Simulation summary

YCo2B6 (C2/m) by DFT-PBE → ρ_calc 5.63 g/cm3, energy above the convex hull of competing phases 43 meV per atom, energy of cohesion 6.21 eV atom⁻¹, D(EF) 0.32 per eV per atom
RbSbO2 (C2/c) by DFT-r2SCAN → E_f -1.6 eV atom⁻¹
Hf4As3Te2 (R3m) by r2SCAN+rVV10 → atomic volume 23 Å³/atom
CsHgCl3 (I4/mcm) by HISS → calculated bandgap energy Eg from HISS 1.78 eV, calculated HISS minimum direct gap minus fundamental gap 0.15 eV
ThGe (thorium germanide) (Fm-3m) by DFT-r2SCAN → E_f -0.9 eV atom⁻¹
thallium hexafluoroaluminate (Tl3AlF6) (I4/m) by DFT-PBE → E_f -2.5 eV atom⁻¹
Ac2O2Te (P-3m1) by DFT-r2SCAN → atomic volume 25 Å³/atom
Eu2O2Se (P-3m1) by DFT-r2SCAN → E_f -2.8 eV atom⁻¹
CaAlN (calcium aluminum nitride) (P4/nmm) by DFT-r2SCAN → E_f -0.9 eV atom⁻¹
LuY3W2O12 (P2/c) by r2SCANh → calculated min. direct gap 4.56 eV, calculated energy gap including spin-orbit interaction 4.45 eV, ρ_calc 7.55 g/cm3, energy above the convex hull of competing phases -1 meV per atom
thallium tantalum selenide (Tl3TaSe4) (I-43m) by HSEsol → calculated bandgap energy 2.7 eV
LiCo2BS4 (I-4) by DFT-r2SCAN → E_f -0.5 eV atom⁻¹